Computed values

## gaseous GeH2(NCMe), name: (acetonitrile)dihydridogermanium
ωB97M-V//ωB97X-D3(BJ) results
energy of the relaxed cation relative to the cation at the neutral geometry: -0.61 eV

## gaseous S2Cl2, name: disulfur dichloride
ωB97M-V//ωB97X-D3(BJ) results
energy of the relaxed cation relative to the cation at the neutral geometry: -0.63 eV
E(anion, optimized) − E(anion, neutral geometry): -1.56 eV

## gaseous Ag(O2CH), name: (formato)silver
ωB97M-V//ωB97X-D3(BJ) results
energy of the relaxed cation relative to the cation at the neutral geometry: -0.35 eV
E(anion, optimized) − E(anion, neutral geometry): -0.14 eV

## gaseous B(OEt)3, name: triethoxyborane (TEB)
ωB97M-V//ωB97X-D3(BJ) results
energy of the relaxed cation relative to the cation at the neutral geometry: -0.38 eV